crystal  symmetry  system  functional  remark  result  lab value
Mg3Zn2O5  C2/m  (100) surface, 4.4 Å film  PBE  -  ionization potential (IP) 4.35 eV  -
TlGaSeTe  P-3m1, #164  atomically thin sheet, 2-layer-thick film  PBE+D3(BJ)  -  theoretical bandgap 0.00 eV  -
MnFe2NiB2  Fmm2, #42  Cu_Ni, site fraction 1/6  PBEsol  -  N(E) within ~0.4 eV of EF 0.720 states/eV per atom; near-EF spin polarization 3.65 %; net spin magnetic moment per cell 33.01 μ_B; largest local spin magnetic moment μ_spin 1.972 μ_B  -
(1 0 0)-oriented HfO2 surface  P4_2/nmc, #137  d_slab = 8.9 Å  r2SCAN  -  EA 1.56 eV  HfO2 (phase not stated): electron affinity 2.7 eV
omega-Zr  -  -  AM05  -  N(E) within ~0.2 eV of EF 1.004 states/eV per atom; average vF 3.266 10⁵ m/s  -
(1 1 0)-oriented bcc Ta surface  -  d_slab = 7.0 Å  PW91  -  N(E) within ~0.2 eV of EF 1.363 states/eV per atom  -
(11-20)-oriented PdAu surface  P-6m2, #187  d_slab = 8.4 Å  PBEsol  -  work function Φ 5.19 eV  -
Mo  -  (110)-oriented film, around 9 angstroms thick, outermost molybdenum swapped out for iron  PBE  -  avg. NN distance rNN 2.518 angstrom; z_max − z_min of the atomic positions 6.141 angstrom; substituent–host NN distance in the slab 2.518 angstrom  -
high-temperature clinoenstatite (MgSiO3)  -  -  PBE  -  shortest interatomic distance 1.608 angstrom  -
Li2CdMn3O8  R-3m, #166  neutral Mn_i, 28-atom simulation cell  PBE  -  largest displacement of a host atom 1.181 angstrom  -
AgAu  P4/mmm  (101) surface, 9.4 Å film  PET-OMAD-S (machine-learned potential)  -  specific surface energy 0.99 J/m^2  -
willemite-II Si3N4  -  neutral v_Si, supercell of 28 atoms, under silicon-rich conditions  PBE  -  formation energy 10.13 eV  -
BiP  R3m, #160  -  PET-OMAD-S (machine-learned potential)  -  ΔEf 0.06 eV atom⁻¹  -
ZrTa5C6  P-3m1, #164  neutral v_C (site 1 of 3), relative to the pure elements, supercell of 48 atoms  r2SCAN+D3(BJ)  -  formation energy 0.94 eV  -
EuTe  Fm-3m  (001) surface, 9.6 Å film  PBEsol  -  specific surface energy 0.42 J/m^2  -
NiSi3P4  Fmm2  Ga substituting for Si (site 2 of 2), under +0.75% of biaxial strain in the (110) plane, 1 in 12  PBEsol  -  ΔE_sub -0.06 eV  -
(0 0 1)-oriented V2NbTa2C5 surface  Immm, #71  d_slab = 7.7 Å  r2SCAN  -  N(E) within ~0.2 eV of EF 0.483 states/eV per atom  -
Pt2Ni2SiGe3  I4mm, #107  -  PBE  doubtful: it includes the strain energy of another functional's geometry  ΔEf -0.26 eV atom⁻¹  -
MnP2SnSe4S2  -  atomically thin sheet  HSE06  -  largest local spin magnetic moment μ_spin 4.373 μ_B  -
HfZrSe4  P21/m  sheet, 2 layers  HSE06@PBE  doubtful: the step to a band edge, which was taken from another method's bands, may not hold here  EA 4.75 eV  -
HfSnS4  C2/m, #12  atomically thin sheet, 2-layer-thick film  vdW-DF-cx  -  ionization potential (IP) 6.45 eV  -
MgO  -  P_O, site fraction 1/16  PBEsol0  -  theoretical widest band gap in the vicinity of the Fermi level 3.968 eV; theoretical energy separation between the highest filled and lowest empty states 0.000 eV; net spin magnetic moment per cell 1 μ_B; largest local spin magnetic moment μ_spin 0.326 μ_B  undoped MgO (rock-salt, Fm-3m): band gap 7.8 eV (approximate)
FeB-type TiSi  Pnma  (001) surface, 12.5 Å film  WC  doubtful: it includes the strain energy of another functional's geometry  specific surface energy 2.65 J/m^2  -
(1 1 1)-oriented beta-Co surface  -  d_slab = 10.0 Å  r2SCAN  doubtful  N(E) within ~0.2 eV of EF 2.250 states/eV per atom  -